Calculated properties

SrCa (P4/mmm) / PBE / electronic density of states near the Fermi level (within about 0.4 eV): 1.268 states/eV per atom